vdW-DF2 run on magnesium zinc oxide (Mg4Zn3O7) (R-3m), R-3m configuration, 43% heteroatomic pairs finished: orientationally averaged effective hole mass (harmonic average) = 1.208 m_0
rev-vdW-DF2 run on anatase (titanium dioxide) finished: orientationally averaged effective hole mass (harmonic average) = 1.425 m_0 [experiment: hole mass 0.8 m_e (anatase)]
optB88-vdW run on sodium platinum carbide (Na2PtC2) (P-3m1) (remark: doubtful) finished: orientationally averaged effective hole mass (harmonic average) = 0.551 m_0
DFT-PBEsol run on cubic perovskite rubidium lead iodide finished: orientationally averaged effective hole mass (harmonic average) = 0.114 m_0, Hill shear modulus = 6.93 GPa, polycrystalline Young's modulus (Hill) = 18.34 GPa, elastic modulus C11 = 43.46 GPa, elastic modulus C12 = 4.19 GPa
WC run on GeS (germanium monosulfide), nanosheet finished: orientationally averaged effective hole mass (harmonic average) = 0.188 m_0
revPBE run on YNbO4 (yttrium niobate) (P-4m2), under an applied pressure of 6 GPa (remark: doubtful: the k-points may have missed a band edge, or a crossing of bands) finished: orientationally averaged effective hole mass (harmonic average) = 1.585 m_0
r2SCAN+SOC run on ordered WSe1.5Te0.5, nanosheet, +1.6% in-plane biaxial strain finished: orientationally averaged effective hole mass (harmonic average) = 0.305 m_0, strain energy = 6.886 meV atom⁻¹, average in-plane stress (tensile positive) = 2.099 N/m
DFT-PBEsol run on Al3BAs4 (R3m) finished: orientationally averaged effective hole mass (harmonic average) = 0.210 m_0